Simulation summary

Task: estimate the r2SCAN result for NbCr2Ni9 in P4/mmm.
Answer: ħω_p (intraband, unscreened) 3.03 eV, lowest of the three principal unscreened plasma energies 1.98 eV, lowest plasmon energy ħω_pl 12.96 eV, solar absorptivity of the opaque material 36 %, visible transmittance T_vis at a film thickness of 10 nm 11 % and spectral extent of optical hyperbolicity 0.00 eV

Q: What does r2SCAN give for CuIn3Ir2La3 in P-62m?
A: The modulus of elasticity in shear is 34.0 GPa, the Young's modulus E is 90.7 GPa, the Poisson ratio (ν) is 0.33, the density is 9.65 g/cm3, the incompressibility K is 89.2 GPa and the universal elastic anisotropy index is 0.45.

Q: What does r2SCAN shifted to the HSE06 gap give for LiN4NbSc2 in Fmm2?
A: The n(0) is 2.88, the ion-clamped dielectric constant is 8.30, the refractive index at 589 nm is 3.21, the birefringence Δn at long wavelengths is 0.139, the birefringence value (Δn) at λ = 589 nm is 0.255 and the direct absorption edge (α = 1 μm⁻¹) is 2.17 eV.

Task: estimate the r2SCAN+rVV10 result for PbRa3Se4 in Cmmm.
Answer: energy separation between the two highest valence bands 0.00 eV